CCHCHCHCC adsorbed on Ir(111) with an N precoverage of 3.9 nm⁻², surface cell area 1.03 nm² | optB88-vdW//rev-vdW-DF2 (remark: the same calculation in rev-vdW-DF2 missed its lab check on clean surfaces) | formation energy (against CH4(g) and H2(g)) 7.26 eV | change in adsorption energy from the clean surface (positive if weaker) 0.92 eV
RhCp adsorbed on Rh(100) | rev-vdW-DF2 (remark: this method missed its lab check) | formation energy (against Rh(s), CH4(g) and H2(g)) 4.41 eV
adsorbed CHCHCHC on the Al/Cu-terminated (001) facet of the η2 phase of CuAl (lattice parameters a > c > b) | RPBE//rev-vdW-DF2 (remark: the same calculation in rev-vdW-DF2 missed its lab check) | formation energy (against CH4(g) and H2(g)) 6.23 eV
carbon in place of silicon close to where SiO2 meets the polar surfaces of the 4H polytype of SiC, 5.2 Å into the amorphous SiO2 from interface 2, the C face, (000-1), of 4H-SiC against SiO2, at a site bonded to 4 O, Fermi level at the VBM of 4H-SiC, against graphite and Si | HSE06 (remark: one site in one model; not converged with the cell's size; not checked against measurements) | formation energy (charge -2) 15.48 eV
acac adsorbed on Al/Cu-terminated θ-CuAl2(101), acac: acetylacetonate | optB88-vdW//rev-vdW-DF2 (remark: the same calculation in rev-vdW-DF2 missed its lab check) | formation energy (against CH4(g), H2O(g) and H2(g)) 3.08 eV